r²SCAN gives the (1 0 0) face of Nb<sub>5</sub>SiAs<sub>2</sub> (space group No. 140) (thickness t = 10.0 Å) a density of states within about 0.2 eV of the Fermi energy of 0.596 states/eV per atom. vdW-DF3-opt2 gives aluminum at the molybdenum position (site 1 of 2) in delta-molybdenum mononitride (space group No. 186) (1 of 16 replaced) (remark: doubtful: it includes the strain energy of another functional's geometry) a substitution energy of 0.3 eV. r²SCAN+rVV10 predicts that zinc at the aluminum position (6-fold site) in MgGaAlO<sub>4</sub> (space group No. 8) (1 of 8 replaced) has a substitution energy of 6.1 eV. HSE06 predicts that MgZnS<sub>2</sub> (space group No. 156) has a ΔH<sub>f</sub> of -1.2 eV atom⁻¹. GAM predicts that a neutral scandium monovacancy in Sc<sub>2</sub>Cu<sub>2</sub>Bi (space group No. 127) (30-atom cell, chemical potentials of the pure elements) (remark: doubtful: it includes the strain energy of another functional's geometry) has a ΔE<sub>f</sub> of 2.6 eV. r²SCAN+rVV10 gives nitrogen at the oxygen position (site 1 of 3) in iron(II) selenate (FeSeO<sub>4</sub>) (space group No. 31) (x_N = 3.12%) (remark: not the ground state) a total magnetization of the cell of 33 μ_B and a largest on-site spin moment of 3.671 μ_B. PBEsol predicts that Sn substituting for Ni (site 1 of 2) in BaNi4O8 (space group R-3m) (1 in 8) has a total magnetization of the cell of 3.989 μ_B and a largest on-site spin moment of 0.702 μ_B. HSE06 gives lead at the gallium position in CaZn<sub>2</sub>GaSi (space group No. 119) (1 of 5 replaced) a density of states within about 0.4 eV of the Fermi energy of 0.206 states/eV per atom. LDA gives MgSc<sub>2</sub>In (space group No. 123) a density of states within about 0.4 eV of the Fermi energy of 0.918 states/eV per atom. r²SCAN+rVV10 gives selenium at the iodine position (site 1 of 2) in NaTl<sub>2</sub>BiI<sub>6</sub> (space group No. 146) (1 of 18 replaced) a total magnetization of the cell of 1 μ_B and a largest on-site spin moment of 0.352 μ_B. r²SCAN+rVV10 gives the (10-11) face of Sr<sub>4</sub>Pt<sub>2</sub>Au (space group No. 166) (thickness t = 8.8 Å) a calculated bandgap energy of 0.0 eV. optB88-vdW predicts that Ag<sub>2</sub>In<sub>5</sub>Sn (space group No. 8) has a calculated bandgap energy of 0.0 eV. PBEsol predicts that Cl substituting for F (site 3 of 4) in Ba2WO3F4 (space group Cc) (1 in 16) (remark: doubtful: the cell isn't fully relaxed) has a calculated widest gap in the density of states around E<sub>F</sub> of 3.164 eV and a calculated highest occupied to lowest unoccupied eigenvalue gap of 3.164 eV. r²SCAN predicts that the (010) surface of Cd5S2SeTe2 (space group Cm) (6.5 Å film) has a calculated smallest valence-to-conduction band gap at the same k-point of 1.933 eV. SG4 predicts that the (1 1 0) face of LaRu<sub>2</sub>AlO<sub>6</sub> (space group No. 31) (thickness t = 8.9 Å) has an EA of 3.8 eV. HSE06 gives CaYAgCu (space group F-43m) a density of states within about 0.4 eV of the Fermi energy of 0.606 states/eV per atom. QSGW predicts that Ca<sub>2</sub>ScTaO<sub>6</sub> (space group No. 225) has a calculated bandgap energy of 6.3 eV. PBEsol gives IrRhNi2 (space group P4mm) a density of states within about 0.4 eV of the Fermi energy of 1.564 states/eV per atom, a spin polarization near the Fermi level of -7.35 % and a largest on-site spin moment of 0.270 μ_B. r²SCAN+SOC predicts that Bi<sub>4</sub>Se<sub>4</sub>I<sub>3</sub>Cl (space group No. 6) (remark: doubtful: it includes the strain energy of another functional's geometry) has a ΔH<sub>mix</sub> relative to BiSeI (Pnma) and BiSeCl (Pnma) of 8.222 meV per atom. rVV10 predicts that a neutral sulfur-on-tin antisite defect (next to 3 S) in Sn<sub>2</sub>SSe (space group No. 160) (28-atom cell, chemical potentials of the pure elements) has a ΔE<sub>f</sub> of 1.3 eV. v2-sregTM predicts that the (0 0 1) face of ZrInSn (space group No. 63) (thickness t = 8.3 Å) has a work function of 4.1 eV. HISS gives the (0 1 0) face of Ba<sub>2</sub>BiNbO<sub>6</sub> (space group No. 12) (thickness t = 12.0 Å) an EA of 2.2 eV. MACE-MPA-0 (machine-learned potential) gives ZnCdHg<sub>2</sub>Te<sub>4</sub> (space group No. 111) a cell volume per atom of 35 Å³ per atom. r²SCAN+SOC gives lithium at the silicon position in C40 tantalum disilicide (space group No. 181) (x_Li = 5.56%) a density of states within about 0.4 eV of the Fermi energy of 0.256 states/eV per atom. r²SCAN predicts that a neutral silicon monovacancy in TaSiC<sub>2</sub> (space group No. 115) (periodic cell with 32 atoms) has a density of states within about 0.4 eV of the Fermi energy of 0.300 states/eV per atom. r²SCAN predicts that KGeH3 (space group P21/m) has a directionally averaged hole effective mass (harmonic mean) of 1.202 mₑ, a modulus of rigidity (Hill average) of 8.02 GPa, a Hill-averaged Young's modulus of 19.93 GPa, a VRH Poisson's ratio of 0.243, a speed of sound (longitudinal, polycrystalline) of 3.225 km s⁻¹ and a polycrystalline shear wave velocity of 1.880 km s⁻¹. HSE06 predicts that P substituting for As in In3AlN3As (space group Pm) (1 in 4) (remark: doubtful: the cells may differ in a second way, such as a distortion that only some of them made, so their differences needn't come from the stated change) has a density of states within about 0.4 eV of the Fermi energy of 0.038 states/eV per atom. LDA predicts that phosphorus at the selenium position (site 1 of 3) in Rb<sub>2</sub>Sb<sub>2</sub>SSe<sub>3</sub> (space group No. 1) (1 of 12 replaced) (remark: doubtful: it includes the strain energy of another functional's geometry) has a substitution energy of 2.0 eV. PBEsol predicts that the (0 1 0) face of MgZn<sub>3</sub>S<sub>4</sub> (space group No. 8) (thickness t = 3.8 Å) has a surface formation energy of 0.4 J/m². PBEsol predicts that the (0 1 0) face of OsBiSe (space group No. 14) (thickness t = 6.4 Å) (remark: doubtful: the gap is so narrow that the bands may be crossed or inverted) has a calculated smallest valence-to-conduction band gap at the same k-point of 0.186 eV. HSE03 gives HfZrSn (space group No. 129) a density of states within about 0.2 eV of the Fermi energy of 0.618 states/eV per atom. r²SCAN gives mercury at the gallium position in D019 Fe<sub>3</sub>Ga (1 of 6 replaced) a density of states within about 0.4 eV of the Fermi energy of 0.635 states/eV per atom, a spin polarization near the Fermi level of -46.60 %, a total magnetization of the cell of 46 μ_B and a largest on-site spin moment of 2.733 μ_B.